Computed values

Compound, System, Method, Remark, Result
Ir(111) (clean surface), "N atom (bonded to 2 C and Hf) of intact adsorbed HfCp(NMe2)3, θ = 0.98 nm⁻²", RPBE ΔSCF on r2SCAN+rVV10 geometries, "not checked against measurements; partly dissociated, with a bond stretched by over 18%; the hole is probably overscreened in this small cell; a charge-transfer final state, so the main line may lie higher", "core-level N 1s binding-energy shift (relative to N bonded to 2 C and Hf in gaseous HfCp(NMe2)3, a mean over 3 such atoms, after adding the adsorbate-free surface's work function) 0.18 eV"
(101) surface of α-cristobalite SiO2 with a single-silanol density of 4.9 nm⁻², "N atom (in NH; bonded to H, and to O of the surface; accepting an H bond from O) of reacted atomic N (turned into NH (with H from the slab, on O)), θ = 0.61 nm⁻²", HSE06 ΔSCF on r2SCAN+rVV10 geometries, "not checked against measurements; other products may be lower; less sure, as electrons probably drifted into a level that the hole pulls down; about the mean of a spin-split line", core-level N 1s binding-energy shift (relative to N bonded to 3 H in gaseous NH3) 1.51 eV
SiO2 on the polar planes of GaN, N atom (bonded to 1 Ge at 1.87 Å and 3 Ga at 1.97 to 2.02 Å; bonded to the added Ge; 1.4 Å into the GaN from the interface at the Ga face (0001) of GaN) at a Ga dangling bond (backed by three N) with Ge in place of the Ga (charge +1; spin moment 1 μB; 0.7 Å into the GaN from the interface at the Ga face (0001) of GaN) in a stack, HSE06 ΔSCF, atoms' shifts narrowly missed their lab check; one small model of the interface; the mean of any spin-split line, core-level N 1s binding-energy shift (relative to the mean line inside the GaN without the defect) 0.64 eV
W(110) (clean surface), "N atom (in C8H21N2Si; bonded to 2 C and Si) of reacted SiH2(NEt2)2 (split into C8H21N2Si (on W) and H (on W)), θ = 0.67 nm⁻²", PBEsol ΔSCF on r2SCAN+rVV10 geometries, not checked against measurements; other products may be lower, "core-level N 1s binding-energy shift (relative to N bonded to 2 C and Si in gaseous SiH2(NEt2)2, after adding the adsorbate-free surface's work function) -0.30 eV"